Task: estimate the r2SCAN+rVV10 result for lead bromide (PbBr2) (space group No. 166) (remark: doubtful).
Answer: directional harmonic mean hole mass ⟨1/mh*⟩⁻¹ 1.170 mₑ

Q: What does PBEsol give for Mn6ZnSn (space group No. 6) (at 2 GPa)?
A: The calculated Eg is 0.00 eV.

Task: estimate the PBEsol result for CoCu5 (space group No. 10).
Answer: longitudinal wave velocity of the polycrystalline aggregate 5.378 km/s, aggregate shear-wave velocity VS 2.718 km/s and θD^el 406.2 K

Task: estimate the SOGGA result for NaHg2GaS4 (space group I-42m) (+0.75% biaxial strain in the (001) plane).
Answer: me* 0.12 mₑ

Task: estimate the PBEsol result for Fr3CsBrCl3 (space group No. 38).
Answer: bulk modulus B 14 GPa

Q: What does HSE06 give for TaCr2AlC2 (space group P63/mmc)?
A: The bulk modulus B is 162 GPa.

Task: estimate the Stillinger-Weber (force field) result for ordered Cd0.625Hg0.375S (space group No. 156) (+1.6% biaxial strain in the (11-20) plane).
Answer: ΔE vs. the undeformed cell 4.878 meV atom⁻¹ and half-trace of the in-plane stress tensor (compression negative) 1.930 GPa

Q: What does WC give for WHf3S4Se4 (space group No. 8) (Cm order with 33% unlike pairs)?
A: The N(E) within ~0.4 eV of EF is 0.238 states/eV per atom.

Task: estimate the r²SCAN result for YNaSn2S4 (space group P2/m).
Answer: heat of formation -1.21 eV per atom

Task: estimate the r²SCAN result for TlAs2 (space group No. 191).
Answer: mass density 8.495 g/cm³, average nearest-neighbor distance ⟨dNN⟩ 2.989 Å, lattice constant a 5.047 Å, c-axis length 3.139 Å and average distance from the As site to its 11 nearest neighbors 3.171 Å

Q: What does HSE06 give for GdBi2O4Cl (space group No. 123) (-1% biaxial strain in the (001) plane)?
A: The net magnetic moment μ is 0.88 μB per atom.

Task: estimate the HSE12s result for Au5Pt (space group No. 189).
Answer: N(E) within ~0.2 eV of EF 0.264 states/eV per atom